According to r2SCAN, Li$_3$Bi$_3$NpS$_8$ [R$\bar{3}$m, No. 166] has a largest spin moment within a sphere of 2.93 μB.